First-principles data

With r2SCAN with HSE06 band edges, we obtain for a N vacancy defect in low-pressure magnesium boron nitride (defect on 2c at 1/3, 2/3, 0.25, in the growth limit where it forms most readily) (remark: further charges may be stable) a defect formation energy ΔH_D,q (q = +3, E_F = E_V) of -0.48 eV, a defect formation energy ΔH_D,q (q = +2, E_F = E_V) of -1.13 eV, a defect formation energy ΔH_D,q (q = +1, E_F = E_V) of -0.78 eV and a defect formation energy ΔH_D,q (q = 0, E_F = E_V) of 1.68 eV.